Q: What does optB86b-vdW on r²SCAN geometries give for platinum substituting for carbon in tungsten carbide (P-6m2) (remark: not checked against measurements)?
A: The heat of solution of platinum (references: bulk Pt, diamond-phase carbon) is 8.08 eV.

Task: estimate the r²SCAN ΔSCF on r²SCAN+rVV10 geometries result for a Mo atom (bonded to 2 O and 2 Cl, and to 2 O of the surface) of intact adsorbed MoO2Cl2 on hydroxylated m-HfO2(-111) with 2.3 terminal OH, 2.3 bridging OH and 2.3 H2O per nm² (coverage 0.76 per nm²) (remark: not checked against measurements; a bond of the surface opens; less sure for a transition metal in a compound).
Answer: Mo 3d5/2 core-level shift excluding final-state screening (vs. Mo coordinated to 2 O and 2 Cl in MoO2Cl2 gas) -0.17 eV

Task: estimate the HSE06 result for interstitial hydrogen near the interface between Si2N2O and Si(001) (5.6 Å into the Si from interface 1, bonded to 2 Si at charge +1, bonded to 1 Si at charge -1, Fermi level at the VBM of Si, against H2 molecules) (remark: one site in one model; not checked against measurements).
Answer: defect formation energy in charge state +1 0.80 eV and defect formation energy in charge state 0 1.75 eV

Q: What does PBE0-D3(BJ)//ωB97X-D3(BJ) give for the gas-phase dissociative electron attachment e⁻ + AsCl2(hmds) → AsCl(hmds) + Cl⁻ (hmds: bis(trimethylsilyl)amido) (remark: not checked against measurements)?
A: The thermochemical onset at 0 K is -0.30 eV.

Task: estimate the ωB97M-V/SMD//B3LYP-D4 result for H3PO4 attack on a Si(OSiH3)(OH)2-OSiH3 cluster representing SiO2 with Si–O bond rupture in aqueous medium (4 further explicit waters, etchant at 1 mol/L, associative path) (remark: this method missed its lab check; in ωB97M-V/SMD it lies below a neighboring minimum, so is no barrier from that side).
Answer: free energy of the hydrogen-transfer transition state TS2 with respect to the isolated reactants at 25 °C 67.7 kJ/mol and Gibbs free energy of TS3 (Si-O bond cleavage) relative to the separated reactants at 25 °C 66.9 kJ/mol

Task: estimate the RPBE result for Sc_Al at the CSL interface between Al3Sc(111) and wurtzite AlN(000-1) with N termination of the AlN (one antisite atom per 1.16 nm², matched at 4:13 surface cells, rotated by 13.9°, AlN strained by 3.2% and 3.2%) (remark: the same calculation in r2SCAN missed its lab check; an idealized interface, with no sites tried inside the AlN; the conductor would break within itself first; the fracture surfaces are metastable; includes a transfer of charge that parted faces wouldn't have).
Answer: Rice–Wang change in the work of separation per antisite atom on the AlN fracture surface (negative if embrittling) -3.99 eV

Task: estimate the LAK on r²SCAN geometries result for Zn-site-doped ZnTe (F-43m) with 5.6×10²⁰ Al atoms per cm³ (3.12% of that sublattice) (periodic array of neutral dopants, at the undoped r2SCAN+rVV10 lattice, no spin-orbit coupling) (remark: not checked against measurements).
Answer: penetration of the Fermi level into the rigid conduction band of the undoped host filled with as many electrons 0.483 eV and DOS(E_F) of the pristine host under equivalent rigid-band electron doping 4.2e+21 per eV per cm³

Task: estimate the r²SCAN+rVV10 result for the band of the Hf-O stretch of OH bonded to Hf (mixed with the symmetric Al-O stretch of OH bonded to two Al and Hf; one mode per cell) at the reacting site after the step O-HfCl3* + H2O → O-HfCl2(OH)* + HCl (earlier: HfCl4 binds at O-H and loses Cl as HCl) on hydroxylated α-Al2O3(0001), with 15.3 bridging OH per nm² (1.4 nm² cell) (remark: not checked against measurements; the product may have lower forms; less sure, as it couples to atoms that were held).
Answer: I_IR per cell (E ⊥ surface) 25 km/mol

Task: estimate the HSE06 (partly with r²SCAN force constants) + T-matrix and Boltzmann transport result for iron substituting for gallium in monoclinic gallium oxide (octahedral Ga site, charge +1, 2 unpaired electrons, no free-carrier scattering, 1e20 defects/cm³) (remark: the same calculation in r2SCAN missed its lab check on dopants that give free carriers; leaves out scattering by the defect's spin or reorientation; the change in the bonds probably reaches beyond the atoms calculated; the longest shear waves are probably too slow).
Answer: average phonon-defect scattering rate at 1 THz due to the mass difference only 0.0031 ns⁻¹

Task: estimate the r²SCAN with semicore states result for an O atom (bonded to 2 Ga and 1 Zn at 1.83 to 1.98 Å) (the higher in coupling of 2 such) in amorphous Ga-Zn oxide (Ga:Zn = 1:1) (defect-free, quenched sample 6) (remark: such values missed their lab check; a learned potential made the glass).
Answer: NQCC C_Q for ¹⁷O 4.84 MHz

Q: What does HSE06 ΔSCF give for an added F atom (bonded to 1 C at 1.43 Å; 0.5 Å into the amorphous SiO2 from the interface at the C face (000-1) of 4H-SiC) at a C dangling bond (backed by three Si) with added F (charge 0; 0.2 Å into the 4H-SiC from the interface at the C face (000-1) of 4H-SiC) in a stack of 4H-SiC with a nitrided SiO2 dielectric on its polar faces (remark: atoms' shifts narrowly missed their lab check; one small model of the interface)?
A: The F 1s CEBE (zero at E_V of 4H-SiC, scale calibrated to one measured line) is 684.29 eV.

Task: estimate the r2SCAN result for an O atom (bonded to 3 Ga; 3.12 Å from the defect) at interstitial H (charge -1; as a hydroxyl; nearest metals Ga at 2.5 Å, Ga at 2.5 Å, Ga at 2.6 Å, Ga at 2.6 Å and Ga at 3.0 Å) in a-In-Ga-O (cation ratio In:Ga = 1:5) (remark: such values missed their lab check; a learned potential made the glass; metals trap two of the electrons, and in HSE06 such forms are almost never as stable as charge +1).
Answer: NQCC C_Q for ¹⁷O 5.08 MHz and electric-field-gradient (EFG) asymmetry η 0.55

Q: What does HSE06 give for O on F's site next to O on F's site in CaF2 (Fm-3m) (in its lowest form at each charge) (remark: the supercell may bias an open shell's anisotropy; not checked against measurements)?
A: The ε(+2/+1) − E_VBM at ΔV/V = -1.5% (hydrostatic) is 2.281 eV, the ε(+2/+1) − E_VBM at ΔV/V = +1.5% (hydrostatic) is 2.404 eV, the charge transition level ε(+2/+1) relative to the VBM at -2% biaxial strain in the (001) plane, most favorable defect orientation is 2.117 eV, the charge transition level ε(+2/+1) relative to the VBM at +2% biaxial strain in the (001) plane, most favorable defect orientation is 2.282 eV, the defect level E(+2/+1) − E_v in the most stable orientation, uniaxially stressed along [110] to -1% strain is 2.354 eV and the defect level E(+2/+1) − E_v in the most stable orientation, uniaxially stressed along [110] to +1% strain is 2.356 eV.

Q: What does ωB97M-V/SMD//B3LYP-D4 give for the intermediate in the aqueous cleavage of the Ge-Ge bond of GeH2(GeH3)-GeH3 (a cluster model of germanium) by HF2⁻ (6 further explicit waters, etchant at 1 mol/L, direct path with no adduct; at this point: with the bond broken and a new group on the center)?
A: The Wiberg bond order between the central Ge and the leaving Ge is 0.10, the charge of the central Ge in Knizia's intrinsic atomic orbital scheme is 0.64 e, the intrinsic atomic orbital (IAO) charge of the departing germanium is -0.28 e and the Wiberg bond index of the newly formed Ge–F bond is 0.46.

Task: estimate the optB88-vdW//rev-vdW-DF2 result for the reaction TiCpCl3* → TiCl3* + (Cp)* on Si-terminated C54-TiSi2(111) precovered with 8.8 Si per nm² (1.36 nm² cell) (remark: the same calculation in rev-vdW-DF2 missed its lab check on clean surfaces' barriers).
Answer: forward barrier E_a,fwd, referenced to the adsorbed reactant 1.60 eV and transition-state energy referenced to the vapor-phase reactant 0.87 eV

Task: estimate the HSE06 ΔSCF result for the mean line of the regular Si atoms inside the amorphous SiO2 in a stack of SnO2(101) (rutile) with an amorphous SiO2 overlayer (remark: one small model of the interface).
Answer: core-level Si 2p binding energy (from the valence band maximum of rutile SnO2, calibrated to one measured line) 99.75 eV

Task: estimate the RPBE on r²SCAN geometries result for beryllium substituting for aluminum in tantalum aluminum carbide (Ta2AlC) (P6_3/mmc) (remark: not checked against measurements).
Answer: heat of solution of beryllium (references: bulk Be and bulk Al) 0.99 eV

Q: What does ωB97X-D3(BJ) give for the exchange reaction MoO2Br2(g) + In(CH3)3(g) → MoO2(CH3)Br(g) + In(CH3)2Br(g)?
A: The r_Mo–C (new bond in product 1) is 2.09 Å, the Mayer bond order of the first product's new molybdenum–carbon bond is 1.07, the Hirshfeld charge q(Mo) in the first product is 0.86 e, the interatomic distance R(In-Br) of the newly created bond in the second product is 2.49 Å, the Mayer's bond order for the new indium-bromine bond in the second-listed product is 0.93 and the In Hirshfeld charge (product 2) is 0.59 e.

Q: What does B3LYP-D4/C-PCM give for the aqueous oxidation of the Si-C bond of Si(OH)F2-CH3 (a cluster model of a low-k organosilicate) by H2O2 (3 further explicit waters, etchant at 1 mol/L, multistep oxidation) (remark: this method missed its lab check)?
A: The Gibbs energy change at 25 °C on going from the structure at the foot of the ωB97M-V barrier to the one at its top is 125.8 kJ/mol.

Task: estimate the DD-r²SCAN result for manganese substituting for zirconium in monoclinic zirconia (P2_1/c) (net spin 3 μB at charge 0 and 4 μB at charge -1) (remark: the host also self-traps holes; from an extrapolated curve; such barriers missed their lab check, and real ones can be far lower).
Answer: ΔE_b for hole capture, q = -1 (classical, from potential energy curves along the configuration coordinate) 0.24 eV

Q: What does PBEsol on rescaled r²SCAN geometries give for an excess boron atom in a-WSi2 (mean over cells, without zero-point energy) (remark: not checked against measurements; a site's energy may be too low, if the glass itself settled; the glass itself settled at a site, which makes this unsure; a most stable site has a host atom moved to another place, and a lower one may have been missed; for H in metallic glasses such barriers are mostly above the measured ones; a learned potential made the glass)?
A: The activation energy for diffusion Q_d is 1.88 eV.

Task: estimate the transition-state theory on rev-vdW-DF2//r²SCAN+rVV10 result for the etch step (*Ge)GeF3 + Br(g) → *Ge• + GeBrF3(g) (Br• breaking the last Ge-Ge back bond; once the site has reacted with 2 F2) on Ge(110) with one F on each top Ge atom (1.36 nm² cell) (remark: r2SCAN+rVV10 missed its lab check on barriers; semilocal DFT tends to lower or remove radicals' barriers).
Answer: log10 of the rate coefficient in s⁻¹ for crossing the activation barrier from the adsorbed state, 25 °C 10.0 and log10 of the rate coefficient in s⁻¹ for crossing the activation barrier from the adsorbed state, 250 °C 11.0

Q: What does HSE06 ΔSCF on HSE06+D3(BJ) geometries give for an O atom (bonded to 2 Al at 1.73 to 1.76 Å with an angle of 116°; 3.5 Å from the defect's centre; 1.7 Å into the amorphous Al2O3 from the interface) at an O dangling bond (backed by two Al) (charge +1; 0.1 Å into the amorphous Al2O3 from the interface) in a stack of amorphous Al2O3 on monolayer MoS2 (remark: atoms' shifts narrowly missed their lab check; one small model of the interface; includes a wider rearrangement of the stack; atoms move off their sites; the defect has rebonded away from its first site)?
A: The ΔE_B(O 1s) referenced to the average line position inside the a-Al2O3 layer without the defect is -1.13 eV.

Task: estimate the PBEsol ΔSCF on HSE06 geometries result for an added O atom (bonded to 2 Si at 1.62 Å with an angle of 150°; 2.4 Å into the amorphous Si3N4 from the interface) at interstitial O (charge 0; 2.4 Å into the amorphous Si3N4 from the interface) in a stack of SiO2/Si3N4 (remark: atoms' shifts narrowly missed their lab check; one small model of the interface; atoms move off their sites; includes this model's interface dipole).
Answer: ΔE_B(O 1s) referenced to the average line position inside the a-SiO2 layer without the defect -0.73 eV, ΔE_init(O 1s) relative to the mean binding energy inside defect-free a-SiO2 -0.04 eV and final-state shift ΔE_FS(O 1s) vs. the mean line inside a-SiO2 without the defect -0.69 eV